| Compound | Space group | System | Theory | Result |
|---|---|---|---|---|
| MgCdZn2Te4 | P3m1 | (11-20) surface, 11.0 Å film | HSE06 | average distance from each atom to its closest neighbor 2.682 Å; height difference between the highest and lowest nuclei in the film 9.710 Å; shortest interatomic contact 2.575 Å |
| AlB2N2P | No. 119 | (100) facet, 7.4 Å thick film | r2SCAN | average distance from each atom to its closest neighbor 1.695 Å; height difference between the highest and lowest nuclei in the film 6.463 Å; shortest interatomic contact 1.494 Å |
| ordered Cd0.6Hg0.4S | No. 44 | (010) facet, 10.3 Å thick film | r2SCAN | average distance from each atom to its closest neighbor 2.513 Å; height difference between the highest and lowest nuclei in the film 8.615 Å; shortest interatomic contact 2.470 Å |
| ScO | R-3m | (11-20) surface, 4.9 Å film | r2SCAN | average distance from each atom to its closest neighbor 2.023 Å; height difference between the highest and lowest nuclei in the film 3.320 Å; shortest interatomic contact 1.998 Å |
| MnP-type NiSi | - | (001) facet, 5.5 Å thick film | r2SCAN | average distance from each atom to its closest neighbor 2.229 Å; height difference between the highest and lowest nuclei in the film 4.049 Å; shortest interatomic contact 2.206 Å |
| Co2N | - | thin (100)-oriented layer, thickness ≈ 8 Å, Cu substituted for the outermost Co | PBEsol | average distance from each atom to its closest neighbor 1.874 Å; thickness t measured between outermost atomic centres 7.724 Å; nearest-neighbor distance between a substituted site and the rest of the film 1.964 Å |
| Ni3Al | Pmmn | (001) surface, 4.3 Å film | r2SCAN | average distance from each atom to its closest neighbor 2.381 Å; height difference between the highest and lowest nuclei in the film 2.514 Å; shortest interatomic contact 2.364 Å |
| LaBiO3 | R-3 | (10-11) surface, 10.2 Å film | r2SCAN | average distance from each atom to its closest neighbor 2.137 Å; height difference between the highest and lowest nuclei in the film 9.427 Å; shortest interatomic contact 2.081 Å |
| Mg4PdAl | No. 97 | (100) facet, 16.8 Å thick film | r2SCAN | average distance from each atom to its closest neighbor 2.716 Å; height difference between the highest and lowest nuclei in the film 15.24 Å; shortest interatomic contact 2.593 Å |
| B19 MoRh | - | (100) facet, 6.6 Å thick film | PBEsol | average distance from each atom to its closest neighbor 2.625 Å; height difference between the highest and lowest nuclei in the film 4.292 Å; shortest interatomic contact 2.609 Å |
| SrAu2SnS4 | No. 23 | (010) facet, 11.4 Å thick film | r2SCAN | average distance from each atom to its closest neighbor 2.422 Å; height difference between the highest and lowest nuclei in the film 10.61 Å; shortest interatomic contact 2.320 Å |
| CoGa2Al6 | No. 71 | (001) facet, 6.2 Å thick film | r2SCAN | average distance from each atom to its closest neighbor 2.424 Å; height difference between the highest and lowest nuclei in the film 4.485 Å; shortest interatomic contact 2.348 Å |
| Au2AgZn4 | No. 166 | (0001) facet, 13.8 Å thick film | r2SCAN | average distance from each atom to its closest neighbor 2.591 Å; height difference between the highest and lowest nuclei in the film 11.97 Å; shortest interatomic contact 2.550 Å |
| ScIn2N3 | No. 164 | (10-10) facet, 5.6 Å thick film | r2SCAN | average distance from each atom to its closest neighbor 2.129 Å; height difference between the highest and lowest nuclei in the film 4.363 Å; shortest interatomic contact 2.060 Å |
| ZnAl3 | P4/mmm | (110) surface, 8.0 Å film | r2SCAN | average distance from each atom to its closest neighbor 2.764 Å; height difference between the highest and lowest nuclei in the film 6.084 Å; shortest interatomic contact 2.744 Å |
| Ta3Mo | No. 51 | (100) facet, 6.9 Å thick film | r2SCAN | average distance from each atom to its closest neighbor 2.759 Å; height difference between the highest and lowest nuclei in the film 4.614 Å; shortest interatomic contact 2.732 Å |